Simulation summary

r2SCAN on HSE06 geometries run on hafnium(IV) oxide (space group Pca21, orthorhombic), defect pair of Al incorporated on the Hf sublattice and Sc incorporated on the Hf sublattice, charge -1, spin 1/2, about C1 symmetry, nucleus: O with 1 Al at 1.99 Å and 2 Hf at 2.05 to 2.17 Å, 2.32 Å from the atom with the most spin (remark: this charge is never the stable one; the electron may be partly the host's own; in a test radical the isotropic part was over 25% off the all-electron value) finished: a_iso(¹⁷O) = -51.5 MHz, anisotropic part b of the ¹⁷O hyperfine interaction (A∥ = a_iso + 2b) = -35.6 MHz
PBEsol on HSE06 geometries run on monoclinic ZrO2 (space group P21/c), Ni on Zr's site, charge +1, spin 1/2, about C1 symmetry, nucleus: O with 1 Ni at 1.93 Å and 2 Zr at 2.42 to 2.47 Å, with the most spin (remark: a lower, rearranged state exists) finished: a_iso(¹⁷O) = -26.8 MHz, anisotropic part b of the ¹⁷O hyperfine interaction (A∥ = a_iso + 2b) = -92.8 MHz, ¹⁷O nuclear quadrupole coupling e²Qq/h = -7.06 MHz, net unpaired spin inside the atomic Voronoi polyhedron = 0.662 electrons
r2SCAN on HSE06 geometries run on HfZrO4 (space group Pc), C on O's site next to C on O's site, polar orthorhombic phase, Hf and Zr in alternate (001) planes, charge -1, spin 1/2, on the O site with 2 Hf and 2 Zr at a mean 2.19 Å and the O site with 2 Hf and 2 Zr at a mean 2.19 Å, about C1 symmetry, nucleus: O with 2 Hf at 2.12 to 2.23 Å and 2 Zr at 2.17 to 2.24 Å, 2.85 Å from the atom with the most spin (remark: this charge is never the stable one; in a test radical the isotropic part was over 25% off the all-electron value) finished: a_iso(¹⁷O) = -6.61 MHz, anisotropic part b of the ¹⁷O hyperfine interaction (A∥ = a_iso + 2b) = -1.69 MHz
r2SCAN on HSE06 geometries run on alpha-Al2O3 (space group R-3c), Hg on Al's site, charge +1, spin 1, about C3 symmetry, nucleus: O with 4 Al at 1.84 to 2.01 Å, 4.2 Å from the atom with the most spin, mean of 3 alike (remark: in a test radical the isotropic part was over 25% off the all-electron value) finished: a_iso(¹⁷O) = -3.97 MHz, anisotropic part b of the ¹⁷O hyperfine interaction (A∥ = a_iso + 2b) = -2.35 MHz